Simulation summary

Crystal	Symmetry	Functional	Result
Au₄AgCuPd₂	P4/mmm, tetragonal	r2SCAN meta-GGA	plasma frequency 6.96 eV; root-mean-square Fermi velocity 9.89 ×10⁵ m/s; resistivity–mean free path product (ρλ) 10.5 ×10⁻¹⁶ Ω m²; plasma frequency along the direction where it is lowest 6.59 eV; ħω_p (max) 7.15 eV; figure of merit ρλ along the optimal transport axis 10.0 ×10⁻¹⁶ Ω m²
Y3Pd2CuAl3	P-62m	r2SCAN meta-GGA	plasma frequency 3.94 eV; root-mean-square Fermi velocity 4.92 ×10⁵ m/s; resistivity–mean free path product (ρλ) 16.7 ×10⁻¹⁶ Ω m²; plasma frequency along the direction where it is lowest 3.51 eV; ħω_p (max) 4.70 eV; figure of merit ρλ along the optimal transport axis 11.4 ×10⁻¹⁶ Ω m²
TiZrHf₂N₄	P2/m, monoclinic	r2SCAN meta-GGA	plasma frequency 7.16 eV; root-mean-square Fermi velocity 7.77 ×10⁵ m/s; resistivity–mean free path product (ρλ) 7.75 ×10⁻¹⁶ Ω m²; plasma frequency along the direction where it is lowest 6.38 eV; ħω_p (max) 7.60 eV; figure of merit ρλ along the optimal transport axis 7.05 ×10⁻¹⁶ Ω m²
Rh₂Y	Fd3̄m, cubic	r2SCAN meta-GGA	plasma frequency 3.66 eV; root-mean-square Fermi velocity 4.43 ×10⁵ m/s; resistivity–mean free path product (ρλ) 16.6 ×10⁻¹⁶ Ω m²